Calculated properties

Task: estimate the r2SCAN result for NaLi3Np2Se6 (C2/m).
Answer: c-axis hole mass mh,c 1.0 mₑ, hole effective mass along the b axis 1.6 mₑ and hole effective mass along a* 15 mₑ

Q: What does r2SCAN give for Ba4CmIr3O12 (No. 12)?
A: The maximum sphere-projected spin moment is 6.10 μ_B.

Task: estimate the r2SCAN+rVV10 result for SrCuSb2 (No. 129).
Answer: mean Bader effective charge QB of Sr 1.38 e, mean Bader effective charge QB of Cu -0.09 e and mean Bader effective charge QB of Sb -0.64 e

Task: estimate the r2SCAN result for Ba2GaIrO6 (No. 225).
Answer: TC 160 K, magnetic transition temperature from mean-field theory (MFT) 231 K, Weiss temperature θW 231 K and spin wave (SW) bandwidth WSW 105 meV